{"compound": "potassium lithium telluride (K2LiTe2)", "space_group": "C2/m", "method": "r2SCAN+rVV10 shifted to the HSE06 gap", "refractive index n (λ → ∞)": 2.21, "electronic part of the relative permittivity (εel)": 4.87, "RI at 589 nm": 2.65, "birefringence Δn at long wavelengths": 0.548, "double refraction for 589 nm light": 1.343, "threshold energy for direct absorption of 1 per micrometer [eV]": 2.24}
{"compound": "iron tin fluoride (FeSnF4)", "space_group": "C2/c", "method": "r2SCAN+U shifted to the HSE06 gap", "refractive index n (λ → ∞)": 1.81, "electronic part of the relative permittivity (εel)": 3.28, "RI at 589 nm": 1.89, "birefringence Δn at long wavelengths": 0.166, "double refraction for 589 nm light": 0.269, "threshold energy for direct absorption of 1 per micrometer [eV]": 2.47}
{"compound": "lanthanum rhodium oxide (La3RhO6)", "space_group": "R-3", "method": "r2SCAN shifted to the HSE06 gap", "refractive index n (λ → ∞)": 2.13, "electronic part of the relative permittivity (εel)": 4.55, "RI at 589 nm": 2.19, "birefringence Δn at long wavelengths": 0.098, "double refraction for 589 nm light": 0.113, "Abbe number (νd)": 26}
{"compound": "lanthanum plutonium oxide (La3PuO8)", "space_group": "Cmcm", "method": "r2SCAN shifted to the HSE06 gap", "refractive index n (λ → ∞)": 2.24, "electronic part of the relative permittivity (εel)": 5.01, "RI at 589 nm": 2.34, "birefringence Δn at long wavelengths": 0.019, "double refraction for 589 nm light": 0.028, "Abbe number (νd)": 14}